DFT results

Q: What does DFT (r2SCAN) give for Ge5SSe3Te (R3m, no. 160) (under 6 GPa)?
A: The lowest optical phonon frequency at Γ (imaginary shown as negative) is 50.49 cm⁻¹.

Task: estimate the hybrid DFT (HSE06) result for As3Ga4InP2 (R3m, no. 160).
Answer: lowest optical phonon frequency at Γ (imaginary shown as negative) 44.48 cm⁻¹

Task: estimate the DFT (r2SCAN) result for GaAlAs2 (P3m1) (+1% biaxial strain in the (0001) plane).
Answer: calculated smallest direct gap 1.065 eV

Task: estimate the hybrid DFT (HSE06) result for MgTlBiCl6 (P312).
Answer: formation enthalpy -1.39 eV atom⁻¹

Task: estimate the PET-OMat-S (machine-learned potential) result for HfNb3Sn2 (Amm2, no. 38).
Answer: V/N 20.0 Å^3/atom

Q: What does DFT-PBEsol give for Hf2O6Sn (P-31m, no. 162)?
A: The largest normal-mode wavenumber at the simulation cell's Brillouin-zone center is 700.5 cm⁻¹.

Q: What does DFT (r2SCAN) give for AsO8SbScY (I-4m2, no. 119)?
A: The V/N is 13.0 Å^3/atom.

Task: estimate the DFT (LDA) result for C2In2WZr3 (P3m1, no. 156).
Answer: calculated band-gap energy 0.00 eV

Task: estimate the DFT (r2SCAN) result for Al3Co4W (I4/mmm, no. 139) (lattice parameters set to WRu4Al3 values).
Answer: average nearest-neighbor distance 2.590 Å and average of the 8 shortest interatomic distances from the Co site 2.609 Å

Q: What does MACE-MPA-0 (machine-learned potential) give for HfNi2P2 (P-3m1, no. 164)?
A: The Hill shear modulus is 73.24 GPa, the Hill-averaged Young's modulus is 190.2 GPa, the elastic stiffness coefficient c11 is 257.5 GPa, the elastic stiffness coefficient c12 is 104.3 GPa, the elastic stiffness coefficient c13 is 102.7 GPa and the elastic stiffness coefficient c33 is 281.8 GPa.

Task: estimate the r²SCAN+D3(BJ)-ATM result for MgO8Sc4Zn (R3m, no. 160).
Answer: conduction-band effective mass 1.05 m_e

Q: What does DFT-PBEsol give for Ag3Cl2I2Na (C2, no. 5)?
A: The V/N is 30.2 Å^3/atom.